Compound  Space group  System  Method  Result  measured
rhombohedral CrBr3  -  two-dimensional (2D) nanosheet, layer count 2  rev-vdW-DF2  mean distance to the nearest neighbour 2.502 Å; height between the outermost atoms 8.970 Å; mean spacing of the layers 6.101 Å  -
tetragonal BiOCl  -  two-dimensional (2D) nanosheet, layer count 3  HSE06@PBE  theoretical smallest direct gap 4.218 eV  bulk BiOCl (P4/nmm): smallest direct gap = 3.5 eV (298 K, optical absorption)
MnS  Cmc21  neutral vacant sulfur site (VS), 32-atom host supercell  hybrid DFT (HSE06)  theoretical widest gap near the Fermi level 2.588 eV; theoretical gap between filled and empty levels 2.588 eV; net spin moment of the cell 0.000 μB; largest spin moment on one atom 4.323 μB  -
NaCl-type YP  -  yttrium-site barium (BaY), 1/16 substitution  DFT (r2SCAN)  density of states within about 0.4 eV of the Fermi level 0.139 states/eV per atom  -
ZrTiSi2  Pmn21  (010) surface, 13.5 Å film  DFT (r2SCAN)  work function 2.5 eV  -
MoTe4Br  P-1  -  rVV10  formation energy -0.3 eV per atom  -
HfTi2Ta2NbN6  Pmm2  -  DFT-PBE  density of states within about 0.4 eV of the Fermi level 0.418 states/eV per atom  -
ordered W0.5Mo0.5STe  P3m1  -  rev-vdW-DF2  lattice constant a 3.346 Å; lattice constant c 26.41 Å  -
purple plague (AuAl2)  -  -  DFT-PBEsol  density of states within about 0.4 eV of the Fermi level 0.294 states/eV per atom  -
CoNi2Si6  P-3m1  (11-20) facet, t_film = 3.8 Å  WC  density of states within about 0.2 eV of the Fermi level 0.433 states/eV per atom  -
L12 ScAl3  Pm-3m  (111) surface, 11.8 Å film  DFT-PBEsol  density of states within about 0.2 eV of the Fermi level 0.481 states/eV per atom  -
CsKAgBiI5Br  Imm2  -  DFT-PBEsol  density 4.881 g/cm³; mean distance to the nearest neighbour 3.118 Å; lattice constant a 8.400 Å; lattice constant b 8.439 Å; lattice constant c 11.55 Å; mean distance from Br to its 2 nearest neighbours 2.805 Å  -